Simulation summary

| crystal | symmetry | theory | result |
|---|---|---|---|
| Pd4AuIn3 | P4/mmm | r2SCAN | DOS at the Fermi level (SOC included) 0.35 per eV per atom |
| Hf2In3 | Fdd2 | r2SCAN | DOS at the Fermi level (SOC included) 0.41 per eV per atom |
| La6Sb3As2Te | C2/m, monoclinic | r2SCAN+rVV10 | DOS at the Fermi level (SOC included) 0.22 per eV per atom |
| Mg2Rh5B2Sb | P4/mbm | r2SCAN | DOS at the Fermi level (SOC included) 0.36 per eV per atom |
| WMo2 | Cmmm, orthorhombic | r2SCAN | DOS at the Fermi level (SOC included) 0.48 per eV per atom |
| Yb2SnNbO6 | C2/m, monoclinic | r2SCAN | DOS at the Fermi level (SOC included) 1.03 per eV per atom |
| Ca2MgPt2 | C2/c | r2SCAN | DOS at the Fermi level (SOC included) 0.36 per eV per atom; cohesive energy per atom with spin-orbit coupling (SOC) 4.13 eV/atom |
| CaBiIn2Te4 | P2/m, monoclinic | r2SCAN+rVV10 | DOS at the Fermi level (SOC included) 0.32 per eV per atom |
| Ta8Tc | I4/mmm, tetragonal | r2SCAN | DOS at the Fermi level (SOC included) 0.92 per eV per atom |
| Y2AlSnC | P4/mmm, tetragonal | r2SCAN | DOS at the Fermi level (SOC included) 0.49 per eV per atom |
| Y5UN6 | C2/m | r2SCAN | DOS at the Fermi level (SOC included) 0.35 per eV per atom |
| TaNb2Zn | P4/mmm, tetragonal | r2SCAN | DOS at the Fermi level (SOC included) 0.85 per eV per atom; cohesive energy per atom with spin-orbit coupling (SOC) 5.46 eV/atom |